compound, case, method, remark, "molecular adsorption energy, E(surface + molecule) − E(surface) − E(molecule) [eV]"
amorphous SiO2 surface with an OH density of 4.1 nm⁻², "MoF6 adsorbed on a full inhibitor layer of ethanol (bound by EtOH + OH* → C2H5O* + H2O; 3.4 per nm²), 1.45 nm² surface unit cell", rev-vdW-DF2//r2SCAN+rVV10, not checked against measurements; one patch of a glass that a learned potential made; the slab has a lower form, -0.30
clean (111) surface of copper, "1,3-diisopropylimidazol-2-ylidene adsorbed, 1.48 nm² surface unit cell", r2SCAN+rVV10, -, -2.29
bare Ru(0001), "bis(2,4-dimethylpentadienyl)ruthenium adsorbed on a full inhibitor layer of acetic acid (bound by AcOH → C2H3O2* + ½ H2; 7.6 per nm²), less one molecule per cell,, 1.57 nm² cell", optB88-vdW//r2SCAN+rVV10, not checked against measurements, -0.75
clean (110) surface of molybdenum, "TiCl4 adsorbed, 1.12 nm² surface unit cell", rev-vdW-DF2//r2SCAN+rVV10, this method missed its lab check on desorption; the adsorbed molecule has a nearly broken bond, -3.62
"TiN(111) covered by a complete O layer continuing the N sublattice, with H on one third of the O atoms", "3-hexyne adsorbed, 0.93 nm² surface unit cell", r2SCAN+rVV10, not checked against measurements, -0.87
amorphous HfO2 surface with an OH density of 6.7 nm⁻², "tetrakis(tert-butoxo)hafnium adsorbed on a full inhibitor layer of butanethiol (bound by BuSH + OH* → C4H9S* + H2O; 3.3 per nm²), 1.19 nm² surface unit cell", ωB97M-V//r2SCAN+rVV10, not checked against measurements; crowded by its periodic images; one patch of a glass that a learned potential made, -1.26
amorphous Si3N4 with 4.3 NH2 and 4.3 NH per nm², "MoOF4 adsorbed on a full inhibitor layer of acetylacetone (enol) (bound by Hacac + NH2* → C5H7O2* + NH3; 3.4 per nm²), less one molecule per cell,, 1.16 nm² cell", r2SCAN+rVV10, not checked against measurements; one patch of a glass that a learned potential made; the slab has a lower form, -1.31
bare W(110), "HfCl4 adsorbed on a full inhibitor layer of trichloro(propyl)silane (bound by Si(nPr)Cl3 → SiC3H7* + 3 Cl*; 1.3 per nm²), less one molecule per cell,, 1.48 nm² cell", optB88-vdW//r2SCAN+rVV10, not checked against measurements, -2.75
amorphous Al2O3 surface with an OH density of 7.2 nm⁻², "MoO2Cl2 adsorbed on a full inhibitor layer of pivalic acid (bound by tBuCOOH + OH* → C5H9O2* + H2O; 3.6 per nm²), less one molecule per cell,, 1.11 nm² surface unit cell", HSE06-D3(BJ)//r2SCAN+rVV10, not checked against measurements; one patch of a glass that a learned potential made; the slab has a lower form, -1.18